{"formula": "a-InGaZnO4 cooled at a rate of 3 × 10¹² K/s", "case": "Ga atom (bonded to 4 O at 1.79 to 1.91 Å), quenched, defect-free, sample ID 7", "xc": "HSE06 on r2SCAN geometries", "remark": "such values missed their lab check; a learned potential made the glass", "quadrupole coupling C_Q of ⁷¹Ga [MHz]": -17.0}
{"formula": "amorphous In-Ga oxide (In:Ga = 2:1)", "case": "Ga atom (bonded to 4 O; 3.79 Å from the defect) at interstitial H (charge -1; as a hydroxyl; nearest metals Ga at 2.4 Å, In at 2.7 Å, In at 2.8 Å, In at 2.8 Å and In at 3.2 Å)", "xc": "HSE06 on r2SCAN geometries", "remark": "such values missed their lab check; a learned potential made the glass; it may ionize in a larger cell; metals trap two of the electrons, and in HSE06 such forms are almost never as stable as charge +1", "quadrupole coupling C_Q of ⁷¹Ga [MHz]": 18.7}